Computed values

- m-ZrO<sub>2</sub>, oxygen monovacancy adjacent to tantalum on the zirconium site, lowest formation energy configuration for each q: HSE (remark: not checked against measurements) lowest principal value of the defect elastic dipole, q = +1, Fermi energy at the valence-band maximum (expansion positive) -8.1 eV, middle principal elastic dipole moment at charge +1, Fermi level at VBM (sign convention: positive expands the crystal) -6.1 eV, P<sub>1</sub> in the +1 charge state for E<sub>F</sub> = E<sub>v</sub> (elastic dipole principal values ordered P<sub>1</sub> ≥ P<sub>2</sub> ≥ P<sub>3</sub>, positive for dilatation of the crystal) -3.3 eV
- cubic Y2O3 in Ia-3, F on O's site next to Si on Y's site, in its lowest form at each charge: r²SCAN (remark: not checked against measurements) lowest principal value of the defect elastic dipole, q = +2, Fermi energy at the valence-band maximum (expansion positive) -12.8 eV, middle principal elastic dipole moment at charge +2, Fermi level at VBM (sign convention: positive expands the crystal) -11.0 eV, P<sub>1</sub> in the +2 charge state for E<sub>F</sub> = E<sub>v</sub> (elastic dipole principal values ordered P<sub>1</sub> ≥ P<sub>2</sub> ≥ P<sub>3</sub>, positive for dilatation of the crystal) -8.0 eV
- 4H-SiC, sulfur on the carbon site adjacent to nitrogen on the carbon site, lowest formation energy configuration for each q: r²SCAN (remark: the pair may not be bound; not checked against measurements) lowest principal value of the defect elastic dipole, q = +2, Fermi energy at the valence-band maximum (expansion positive) 5.3 eV, middle principal elastic dipole moment at charge +2, Fermi level at VBM (sign convention: positive expands the crystal) 13.5 eV, P<sub>1</sub> in the +2 charge state for E<sub>F</sub> = E<sub>v</sub> (elastic dipole principal values ordered P<sub>1</sub> ≥ P<sub>2</sub> ≥ P<sub>3</sub>, positive for dilatation of the crystal) 15.4 eV
- hexagonal La<sub>2</sub>O<sub>3</sub>, oxygen monovacancy adjacent to fluorine on the oxygen site, lowest formation energy configuration for each q: HSE (remark: the spin is unsure; the supercell may bias an open shell's anisotropy; not checked against measurements) lowest principal value of the defect elastic dipole, q = -3, Fermi energy at the valence-band maximum (expansion positive) 6.5 eV, middle principal elastic dipole moment at charge -3, Fermi level at VBM (sign convention: positive expands the crystal) 16.5 eV, P<sub>1</sub> in the -3 charge state for E<sub>F</sub> = E<sub>v</sub> (elastic dipole principal values ordered P<sub>1</sub> ≥ P<sub>2</sub> ≥ P<sub>3</sub>, positive for dilatation of the crystal) 19.4 eV
- monoclinic HfO2 in P21/c, Sn on Hf's site next to Y on Hf's site, in its lowest form at each charge: HSEsol (remark: the supercell may bias an open shell's anisotropy; not checked against measurements) lowest principal elastic dipole moment at charge 0 (positive sign: defect expands the lattice) 6.2 eV, P<sub>2</sub> (q = 0), elastic dipole tensor eigenvalue with P<sub>1</sub> ≤ P<sub>2</sub> ≤ P<sub>3</sub> (positive for expansion) 11.7 eV, largest principal value of the elastic dipole tensor in charge state 0 (positive for lattice expansion) 16.1 eV
- GaN, tin on the gallium site adjacent to calcium on the gallium site, lowest formation energy configuration for each q: HSEsol (remark: not checked against measurements) lowest principal value of the defect elastic dipole, q = +1, Fermi energy at the valence-band maximum (expansion positive) 16.5 eV, middle principal elastic dipole moment at charge +1, Fermi level at VBM (sign convention: positive expands the crystal) 24.7 eV, P<sub>1</sub> in the +1 charge state for E<sub>F</sub> = E<sub>v</sub> (elastic dipole principal values ordered P<sub>1</sub> ≥ P<sub>2</sub> ≥ P<sub>3</sub>, positive for dilatation of the crystal) 25.3 eV
- corundum (Al<sub>2</sub>O<sub>3</sub>), oxygen monovacancy adjacent to lanthanum on the aluminum site, lowest formation energy configuration for each q: DD-r2SCAN (remark: the supercell may bias an open shell's anisotropy; not checked against measurements) lowest principal value of the defect elastic dipole, q = +1, Fermi energy at the valence-band maximum (expansion positive) 21.4 eV, middle principal elastic dipole moment at charge +1, Fermi level at VBM (sign convention: positive expands the crystal) 22.2 eV, P<sub>1</sub> in the +1 charge state for E<sub>F</sub> = E<sub>v</sub> (elastic dipole principal values ordered P<sub>1</sub> ≥ P<sub>2</sub> ≥ P<sub>3</sub>, positive for dilatation of the crystal) 28.6 eV
- AlAs, beryllium on the aluminum site adjacent to beryllium on the aluminum site, lowest formation energy configuration for each q: HSEsol (remark: not checked against measurements) lowest principal value of the defect elastic dipole, q = -1, Fermi energy at the valence-band maximum (expansion positive) -14.3 eV, middle principal elastic dipole moment at charge -1, Fermi level at VBM (sign convention: positive expands the crystal) -8.6 eV, P<sub>1</sub> in the -1 charge state for E<sub>F</sub> = E<sub>v</sub> (elastic dipole principal values ordered P<sub>1</sub> ≥ P<sub>2</sub> ≥ P<sub>3</sub>, positive for dilatation of the crystal) -8.3 eV
- alpha-quartz SiO<sub>2</sub> in P3<sub>2</sub>21, magnesium on the silicon site adjacent to arsenic on the silicon site, lowest formation energy configuration for each q: HSE (remark: the supercell may bias an open shell's anisotropy; not checked against measurements) lowest principal elastic dipole moment at charge 0 (positive sign: defect expands the lattice) -3.1 eV, P<sub>2</sub> (q = 0), elastic dipole tensor eigenvalue with P<sub>1</sub> ≤ P<sub>2</sub> ≤ P<sub>3</sub> (positive for expansion) 2.8 eV, largest principal value of the elastic dipole tensor in charge state 0 (positive for lattice expansion) 12.6 eV
- beta-Ga<sub>2</sub>O<sub>3</sub>, iron on the gallium site adjacent to fluorine on the oxygen site, lowest formation energy configuration for each q: HSE (remark: the supercell may bias an open shell's anisotropy; not checked against measurements) lowest principal elastic dipole moment at charge 0 (positive sign: defect expands the lattice) 5.0 eV, P<sub>2</sub> (q = 0), elastic dipole tensor eigenvalue with P<sub>1</sub> ≤ P<sub>2</sub> ≤ P<sub>3</sub> (positive for expansion) 6.1 eV, largest principal value of the elastic dipole tensor in charge state 0 (positive for lattice expansion) 8.5 eV
- HfSiO<sub>4</sub> in I4<sub>1</sub>/amd, fluorine on the oxygen site adjacent to aluminum on the silicon site, lowest formation energy configuration for each q: HSEsol (remark: not checked against measurements) lowest principal elastic dipole moment at charge 0 (positive sign: defect expands the lattice) 2.3 eV, P<sub>2</sub> (q = 0), elastic dipole tensor eigenvalue with P<sub>1</sub> ≤ P<sub>2</sub> ≤ P<sub>3</sub> (positive for expansion) 6.3 eV, largest principal value of the elastic dipole tensor in charge state 0 (positive for lattice expansion) 12.1 eV
- zinc-blende GaAs in F-43m, Sc on Ga's site next to a vacancy of Ga, in the lowest form on its migration path: r²SCAN (remark: a rival form or path lies close; this method missed its lab check) lowest principal value of the defect elastic dipole, q = -3, Fermi energy at the valence-band maximum (expansion positive) -2.4 eV, middle principal elastic dipole moment at charge -3, Fermi level at VBM (sign convention: positive expands the crystal) -0.6 eV, P<sub>1</sub> in the -3 charge state for E<sub>F</sub> = E<sub>v</sub> (elastic dipole principal values ordered P<sub>1</sub> ≥ P<sub>2</sub> ≥ P<sub>3</sub>, positive for dilatation of the crystal) -0.3 eV
- zinc-blende ZnS in F-43m, interstitial N, in the lowest form on its migration path: GGA-PBEsol (remark: a rival form or path lies close; not checked against measurements) lowest principal value of the defect elastic dipole, q = -1, Fermi energy at the valence-band maximum (expansion positive) 2.0 eV, middle principal elastic dipole moment at charge -1, Fermi level at VBM (sign convention: positive expands the crystal) 4.3 eV, P<sub>1</sub> in the -1 charge state for E<sub>F</sub> = E<sub>v</sub> (elastic dipole principal values ordered P<sub>1</sub> ≥ P<sub>2</sub> ≥ P<sub>3</sub>, positive for dilatation of the crystal) 9.2 eV
- Ge, nitrogen substitutional adjacent to a carbon substitutional, lowest formation energy configuration for each q: r²SCAN lowest principal elastic dipole moment at charge 0 (positive sign: defect expands the lattice) -24.0 eV, P<sub>2</sub> (q = 0), elastic dipole tensor eigenvalue with P<sub>1</sub> ≤ P<sub>2</sub> ≤ P<sub>3</sub> (positive for expansion) -24.0 eV, largest principal value of the elastic dipole tensor in charge state 0 (positive for lattice expansion) 0.0 eV
- rhombohedral AlLaO<sub>3</sub>, antimony interstitial, lowest-energy structure on the migration pathway: GGA-PBEsol (remark: rough, as the host's stress is far from linear; a rival form or path lies close; not checked against measurements) lowest principal value of the defect elastic dipole, q = +3, Fermi energy at the valence-band maximum (expansion positive) 32.3 eV, middle principal elastic dipole moment at charge +3, Fermi level at VBM (sign convention: positive expands the crystal) 34.2 eV, P<sub>1</sub> in the +3 charge state for E<sub>F</sub> = E<sub>v</sub> (elastic dipole principal values ordered P<sub>1</sub> ≥ P<sub>2</sub> ≥ P<sub>3</sub>, positive for dilatation of the crystal) 55.3 eV
- alpha-BeO, beryllium divacancy, lowest formation energy configuration for each q: DD-r2SCAN (remark: not checked against measurements) lowest principal value of the defect elastic dipole, q = -2, Fermi energy at the valence-band maximum (expansion positive) 4.7 eV, middle principal elastic dipole moment at charge -2, Fermi level at VBM (sign convention: positive expands the crystal) 12.6 eV, P<sub>1</sub> in the -2 charge state for E<sub>F</sub> = E<sub>v</sub> (elastic dipole principal values ordered P<sub>1</sub> ≥ P<sub>2</sub> ≥ P<sub>3</sub>, positive for dilatation of the crystal) 14.2 eV
- anatase (TiO<sub>2</sub>), calcium interstitial, lowest-energy structure on the migration pathway: GGA-PBEsol (remark: a rival form or path lies close; not checked against measurements) lowest principal value of the defect elastic dipole, q = +2, Fermi energy at the valence-band maximum (expansion positive) 8.1 eV, middle principal elastic dipole moment at charge +2, Fermi level at VBM (sign convention: positive expands the crystal) 16.0 eV, P<sub>1</sub> in the +2 charge state for E<sub>F</sub> = E<sub>v</sub> (elastic dipole principal values ordered P<sub>1</sub> ≥ P<sub>2</sub> ≥ P<sub>3</sub>, positive for dilatation of the crystal) 31.8 eV
- AlN, oxygen on the nitrogen site adjacent to beryllium on the aluminum site, lowest formation energy configuration for each q: DD-r2SCAN (remark: not checked against measurements) lowest principal elastic dipole moment at charge 0 (positive sign: defect expands the lattice) -7.7 eV, P<sub>2</sub> (q = 0), elastic dipole tensor eigenvalue with P<sub>1</sub> ≤ P<sub>2</sub> ≤ P<sub>3</sub> (positive for expansion) -7.6 eV, largest principal value of the elastic dipole tensor in charge state 0 (positive for lattice expansion) -0.9 eV
- Si, oxygen interstitial adjacent to a selenium substitutional, lowest formation energy configuration for each q: r²SCAN lowest principal value of the defect elastic dipole, q = +1, Fermi energy at the valence-band maximum (expansion positive) 5.3 eV, middle principal elastic dipole moment at charge +1, Fermi level at VBM (sign convention: positive expands the crystal) 6.9 eV, P<sub>1</sub> in the +1 charge state for E<sub>F</sub> = E<sub>v</sub> (elastic dipole principal values ordered P<sub>1</sub> ≥ P<sub>2</sub> ≥ P<sub>3</sub>, positive for dilatation of the crystal) 18.0 eV
- ZrHfO<sub>4</sub> in Pc, titanium on the hafnium site adjacent to lanthanum on the hafnium site, ordered alloy, lowest-energy configuration for each charge state: r²SCAN (remark: the pair may not be bound; the supercell may bias an open shell's anisotropy; not checked against measurements) lowest principal value of the defect elastic dipole, q = -2, Fermi energy at the valence-band maximum (expansion positive) 13.3 eV, middle principal elastic dipole moment at charge -2, Fermi level at VBM (sign convention: positive expands the crystal) 19.9 eV, P<sub>1</sub> in the -2 charge state for E<sub>F</sub> = E<sub>v</sub> (elastic dipole principal values ordered P<sub>1</sub> ≥ P<sub>2</sub> ≥ P<sub>3</sub>, positive for dilatation of the crystal) 26.6 eV